Simulation summary

crystal, symmetry, functional, result
Ba2LaV3O11, P21/c, r2SCAN, Bader volume averaged over Ba sites 24.4 Å3; Bader volume averaged over La sites 17.9 Å3; Bader volume averaged over V sites 7.6 Å3; Bader volume averaged over O sites 16.2 Å3
WTeSe3I, P-1, r²SCAN+rVV10, Bader volume averaged over W sites 13.9 Å3; Bader volume averaged over Te sites 33.1 Å3; Bader volume averaged over Se sites 26.8 Å3; Bader volume averaged over I sites 42.1 Å3
thallium silver bismuth bromide (TlAgBiBr6), P-31c, r²SCAN+rVV10, Bader volume averaged over Tl sites 26.9 Å3; Bader volume averaged over Ag sites 18.7 Å3; Bader volume averaged over Bi sites 22.0 Å3; Bader volume averaged over Br sites 37.2 Å3
SrCd2CoF8, P2/m, r²SCAN+U, Bader volume averaged over Sr sites 15.4 Å3; Bader volume averaged over Cd sites 13.8 Å3; Bader volume averaged over Co sites 9.9 Å3; Bader volume averaged over F sites 13.0 Å3
ordered V3Ga0.25Al0.75, Pmmm, r2SCAN, Bader volume averaged over V sites 13.2 Å3; Bader volume averaged over Ga sites 17.9 Å3; Bader volume averaged over Al sites 15.1 Å3
LiSbF6, R-3, r2SCAN, Bader volume averaged over Li sites 3.0 Å3; Bader volume averaged over Sb sites 8.1 Å3; Bader volume averaged over F sites 15.1 Å3
uranium manganese phosphide (U2Mn12P7), P-6, r2SCAN, Bader volume averaged over U sites 19.3 Å3; Bader volume averaged over Mn sites 11.2 Å3; Bader volume averaged over P sites 17.3 Å3
Y-Au-In compound Y2Au3In5, Cmc21, r2SCAN, Bader volume averaged over Y sites 17.0 Å3; Bader volume averaged over Au sites 27.3 Å3; Bader volume averaged over In sites 22.1 Å3
ScCoIrSi2, I-4m2, r2SCAN, Bader volume averaged over Sc sites 11.0 Å3; Bader volume averaged over Co sites 13.0 Å3; Bader volume averaged over Ir sites 23.3 Å3; Bader volume averaged over Si sites 12.8 Å3
La-Ir-Au compound La2IrAu, P21/m, r2SCAN, Bader volume averaged over La sites 22.5 Å3; Bader volume averaged over Ir sites 29.5 Å3; Bader volume averaged over Au sites 29.8 Å3
Y-Pd-Ga compound Y2PdGa6, Fm-3m, r2SCAN, Bader volume averaged over Y sites 16.3 Å3; Bader volume averaged over Pd sites 20.0 Å3; Bader volume averaged over Ga sites 19.2 Å3
K2MgSiTe4, I-42m, r²SCAN+rVV10, Bader volume averaged over K sites 21.4 Å3; Bader volume averaged over Mg sites 7.7 Å3; Bader volume averaged over Si sites 16.1 Å3; Bader volume averaged over Te sites 47.8 Å3
Y-Pd-Ga compound YPdGa, Pnma, r2SCAN, Bader volume averaged over Y sites 15.6 Å3; Bader volume averaged over Pd sites 24.4 Å3; Bader volume averaged over Ga sites 18.8 Å3
Cs2Si2Se5, C2/c, r²SCAN+rVV10, Bader volume averaged over Cs sites 39.5 Å3; Bader volume averaged over Si sites 8.3 Å3; Bader volume averaged over Se sites 41.5 Å3
potassium nickel palladium fluoride (K2NiPd3F12), P1, r²SCAN+U, Bader volume averaged over K sites 21.5 Å3; Bader volume averaged over Ni sites 8.7 Å3; Bader volume averaged over Pd sites 13.2 Å3; Bader volume averaged over F sites 14.8 Å3
calcium zinc antimonide (Ca2ZnSb2), Pnma, r²SCAN+rVV10, Bader volume averaged over Ca sites 15.1 Å3; Bader volume averaged over Zn sites 18.3 Å3; Bader volume averaged over Sb sites 44.9 Å3
Na2UGeSe4, P2/m, r²SCAN+rVV10, Bader volume averaged over Na sites 9.6 Å3; Bader volume averaged over U sites 20.8 Å3; Bader volume averaged over Ge sites 18.4 Å3; Bader volume averaged over Se sites 35.3 Å3
Ta-Ru-Ga compound TaRu6Ga5, Cmmm, r2SCAN, Bader volume averaged over Ta sites 12.1 Å3; Bader volume averaged over Ru sites 16.4 Å3; Bader volume averaged over Ga sites 11.1 Å3
Ba5Sn4, C2/m, r2SCAN, Bader volume averaged over Ba sites 33.5 Å3; Bader volume averaged over Sn sites 50.8 Å3
vanadium germanide (V5Ge3), P63/mcm, r2SCAN, Bader volume averaged over V sites 11.7 Å3; Bader volume averaged over Ge sites 18.8 Å3
Ba-Ni-In compound BaNiIn2, Cmcm, r2SCAN, Bader volume averaged over Ba sites 28.7 Å3; Bader volume averaged over Ni sites 19.0 Å3; Bader volume averaged over In sites 28.0 Å3
C18H12Cl4, P21/c, r²SCAN+rVV10, Bader volume averaged over C sites 10.5 Å3; Bader volume averaged over H sites 6.4 Å3; Bader volume averaged over Cl sites 29.0 Å3
Cs2LiMnS4, Fddd, r²SCAN+rVV10, Bader volume averaged over Cs sites 38.5 Å3; Bader volume averaged over Li sites 3.4 Å3; Bader volume averaged over Mn sites 10.2 Å3; Bader volume averaged over S sites 35.3 Å3
Hf-Zr-Ni compound HfZrNi, Cm, r2SCAN, Bader volume averaged over Hf sites 18.8 Å3; Bader volume averaged over Zr sites 17.6 Å3; Bader volume averaged over Ni sites 19.0 Å3
C19H15F3N2, P-1, r²SCAN+rVV10, Bader volume averaged over C sites 10.1 Å3; Bader volume averaged over H sites 6.7 Å3; Bader volume averaged over N sites 13.0 Å3; Bader volume averaged over F sites 15.9 Å3
Ta-W-Mo compound TaW14Mo, Cmmm, r2SCAN, Bader volume averaged over Ta sites 13.8 Å3; Bader volume averaged over W sites 16.2 Å3; Bader volume averaged over Mo sites 15.0 Å3
CaPd3Ga5, Cmcm, r2SCAN, Bader volume averaged over Ca sites 15.6 Å3; Bader volume averaged over Pd sites 23.0 Å3; Bader volume averaged over Ga sites 16.0 Å3
Sc6AsSe3S2, C2/m, r2SCAN, Bader volume averaged over Sc sites 11.2 Å3; Bader volume averaged over As sites 29.0 Å3; Bader volume averaged over Se sites 29.2 Å3; Bader volume averaged over S sites 25.2 Å3
SnRuS, P21/c, r2SCAN, Bader volume averaged over Sn sites 21.1 Å3; Bader volume averaged over Ru sites 16.9 Å3; Bader volume averaged over S sites 18.7 Å3
Ca-Au-In-Ga compound CaAuInGa, Cmc21, r2SCAN, Bader volume averaged over Ca sites 14.1 Å3; Bader volume averaged over Au sites 27.7 Å3; Bader volume averaged over In sites 24.5 Å3; Bader volume averaged over Ga sites 20.1 Å3
barium silver nickel fluoride (BaAg2NiF6), P21/c, r²SCAN+U, Bader volume averaged over Ag sites 19.3 Å3; Bader volume averaged over Ba sites 23.7 Å3; Bader volume averaged over Ni sites 8.8 Å3; Bader volume averaged over F sites 13.6 Å3
C9H6O7Sr, P-1, r²SCAN+rVV10, Bader volume averaged over Sr sites 17.2 Å3; Bader volume averaged over H sites 3.8 Å3; Bader volume averaged over C sites 8.4 Å3; Bader volume averaged over O sites 17.0 Å3